- Si₂GeO₆ (C2): HSE06 hybrid DFT computed band gap 6.84 eV
- (100)-oriented CaIrGa₃ surface (I4mm), d_slab = 8.4 Å: r2SCAN+SOC computed band gap 0.00 eV
- CoPt₄, film, in (101̄1) orientation,, film thickness ~7 Å, {733}-oriented with respect to the parent cubic axes, Ir in place of the outermost Pt: HSE06 hybrid DFT computed band gap 0.00 eV
- K5LiSb2 (R-3m), (10-10) surface, 5.1 Å film: HSE06 hybrid DFT computed band gap 0.46 eV
- (010)-oriented In₅N₂P₃ surface (Cm), d_slab = 5.8 Å: HISS computed band gap 1.85 eV
- Cs₂MoOBr₅ (I4mm): DFT-LDA computed band gap 0.31 eV
- MgZn₅STe₃Se₂ (Pm): HSE06 hybrid DFT computed band gap 1.97 eV
- SrAgBi (R3̄m): BLYP computed band gap 0.00 eV